DFT results

reduced-density amorphous InGaZnO4 (ρ = 5.24 g cm⁻³), In atom (bonded to 5 O at 2.06 to 2.23 Å), defect-free, quenched sample 4; r2SCAN (remark: such values missed their lab check, which had only other elements; a learned potential made the glass); quadrupole coupling constant C_Q of ¹¹⁵In -156 MHz; asymmetry parameter η of the electric field gradient tensor 0.80